Calculated properties

Calculations on KCuCl₂ [R3̄m, No. 166] with r2SCAN+rVV10 yield a mn* parallel to the (001) plane of 0.85 m₀ and an electron effective mass along [001] of 0.45 m₀.

Calculations on BaSr₃Ca₂Mo₂O₁₂ [R3m, No. 160] with DFT (r2SCAN) yield a mn* parallel to the (001) plane of 1.0 m₀ and an electron effective mass along [001] of 1.0 m₀.

With DFT (r2SCAN), we obtain for MnGa₂AlS₆ [C2/c, No. 15] an electron effective mass along [010] of 0.62 m₀, an electron effective mass me* at 15° from a of 1.4 m₀ and an electron effective mass me* at 15° from the (001) normal of 3.7 m₀.

With r2SCAN+rVV10, we obtain for hexagonal lanthanum chloride a mn* parallel to the (001) plane of 38 m₀ and an electron effective mass along [001] of 37 m₀.

With r2SCAN+rVV10, we obtain for InPS₄ [P1̄, No. 2] an effective electron mass at 24° to the a* axis of 0.75 m₀, an effective electron mass at 23° to the [11̄0] direction of 1.4 m₀ and an effective electron mass at 19° to the [011̄] direction of 2.5 m₀.

Calculations on SrAu₂Te₂ [I4₁/amd, No. 141] with r2SCAN+rVV10 yield a mn* parallel to the (001) plane of 0.41 m₀ and an electron effective mass along [001] of 0.20 m₀.

Calculations on CaMn5Cl12 [C2/m] with r2SCAN+U+rVV10 yield an electron effective mass along [010] of 1.3 m₀ and a me*[100] of 1.3 m₀.

Calculations on BaYAuTeSe2 [Cmcm] with r2SCAN+rVV10 yield a me*[100] of 0.41 m₀, an electron effective mass along [001] of 1.3 m₀ and an electron effective mass along [010] of 2.0 m₀.

Calculations on C₄H₁₀O₂SSn [Pnma, No. 62] with r2SCAN+rVV10 yield an electron effective mass along [010] of 0.48 m₀, an electron effective mass along [001] of 0.66 m₀ and a me*[100] of 0.68 m₀.

With DFT (r2SCAN), we obtain for LaCuHf2N4 [Cmcm] a me*[100] of 0.42 m₀, an electron effective mass along [010] of 1.3 m₀ and an electron effective mass along [001] of 2.6 m₀.

With DFT (r2SCAN), we obtain for Sr₃Cu₂Sc₂O₅Se₂ [I4/mmm, No. 139] a mn* parallel to the (001) plane of 0.34 m₀ and an electron effective mass along [001] of 0.45 m₀.

Calculations on AmB₂O₄Cl [P1̄, No. 2] with DFT (r2SCAN) yield an effective mass of electrons (16° from the normal to the a–c plane) of 18 m₀ and an electron effective mass me* at 15° from a of 33 m₀.

Calculations on XeF₄ (xenon tetrafluoride) [P2₁/c, No. 14] with r2SCAN+rVV10 yield an electron effective mass along a direction 9° from [001] of 1.7 m₀, an effective electron mass at 9° to the a* axis of 3.3 m₀ and an electron effective mass along [010] of 3.8 m₀.

With r2SCAN+rVV10, we obtain for Se₂S [C2, No. 5] an electron effective mass along a direction 4° from [001] of 0.22 m₀, an effective electron mass at 4° to the a* axis of 0.53 m₀ and an electron effective mass along [010] of 0.70 m₀.

With r2SCAN+rVV10, we obtain for KCdZnCl₅ [C2/c, No. 15] an electron effective mass along a direction 9° from [001] of 0.44 m₀, an electron effective mass along [010] of 0.46 m₀ and an effective electron mass at 9° to the a* axis of 0.51 m₀.

With DFT (r2SCAN), we obtain for Na₃ScSb₂S₆ [C2/m, No. 12] an electron effective mass along [010] of 0.41 m₀, a me*[100] of 0.41 m₀ and an effective mass of electrons along the ab-plane normal of 19 m₀.

With r2SCAN+rVV10, we obtain for Rb₂PtAs₂S₆ [P3̄, No. 147] a mn* parallel to the (001) plane of 0.75 m₀ and an electron effective mass along [001] of 21 m₀.

With r2SCAN+U, we obtain for HgMn3O7 [R-3] a mn* parallel to the (001) plane of 2.1 m₀ and an electron effective mass along [001] of 1.5 m₀.

Calculations on SrCaN2 [C2/m] with DFT (r2SCAN) yield an electron effective mass me* at 33° from the (001) normal of 1.8 m₀, an electron effective mass me* at 33° from a of 2.8 m₀ and an electron effective mass along [010] of 3.1 m₀.

Calculations on Ca₃Mo₂Si₄O₁₄ [C2/c, No. 15] with r2SCAN+U yield an effective electron mass at 8° to the a* axis of 0.48 m₀, an electron effective mass along a direction 8° from [001] of 0.56 m₀ and an electron effective mass along [010] of 0.57 m₀.

Calculations on YMnO₄ [I4₁/amd, No. 141] with r2SCAN+U yield a mn* parallel to the (001) plane of 7.6 m₀ and an electron effective mass along [001] of 2.5 m₀.

With DFT (r2SCAN), we obtain for Cs₄KReO₆ [C2/m, No. 12] an effective electron mass at 9° to the [101] direction of 0.75 m₀, an electron effective mass along [010] of 1.1 m₀ and an effective electron mass at 7° to the [101̄] direction of 1.7 m₀.

With DFT (r2SCAN), we obtain for Ag₃In(AsO₄)₂ [C2/m, No. 12] an effective electron mass at 9° to the [101] direction of 0.28 m₀, an effective electron mass at 22° to the [101̄] direction of 0.32 m₀ and an electron effective mass along [010] of 0.35 m₀.

Calculations on 2H-LiNbS₂ with DFT (r2SCAN) yield a mn* parallel to the (001) plane of 0.72 m₀ and an electron effective mass along [001] of 0.50 m₀.

With r2SCAN+rVV10, we obtain for C4H10CaN8O6 [P-1] a me* at 3° from b of 14 m₀ and an effective electron mass at 5° to the a* axis of 47 m₀.

Calculations on TiNb2O7 [Cm] with DFT (r2SCAN) yield an electron effective mass along [010] of 0.47 m₀, an electron effective mass along a direction 8° from [001] of 1.2 m₀ and an effective electron mass at 8° to the a* axis of 2.9 m₀.

With r2SCAN+rVV10, we obtain for CdSbP [C2, No. 5] an electron effective mass me* at 6° from a of 0.11 m₀, an electron effective mass along [010] of 0.46 m₀ and an electron effective mass me* at 6° from the (001) normal of 0.79 m₀.

With r2SCAN+rVV10, we obtain for BaNpS3 [Pnma] an electron effective mass along [001] of 2.0 m₀, an electron effective mass along [010] of 2.1 m₀ and a me*[100] of 2.3 m₀.

With r2SCAN+rVV10, we obtain for K₄CeDy₃S₈ [R3̄m, No. 166] a mn* parallel to the (001) plane of 0.61 m₀ and an electron effective mass along [001] of 0.80 m₀.

Calculations on C2H4N6O [Pnn2] with r2SCAN+rVV10 yield an electron effective mass along [001] of 2.2 m₀ and an electron effective mass along [010] of 16 m₀.

Calculations on NaCu2UBr8 [P-1] with r2SCAN+U yield an effective electron mass at 10° to the a* axis of 5.1 m₀ and an effective electron mass at 8° to the [011̄] direction of 8.5 m₀.

Calculations on MnSb₂Se₄ [C2/m, No. 12] with r2SCAN+rVV10 yield an electron effective mass along [010] of 0.19 m₀, an effective electron mass at 7° to the [101] direction of 0.49 m₀ and an effective electron mass at 3° to the [101̄] direction of 1.0 m₀.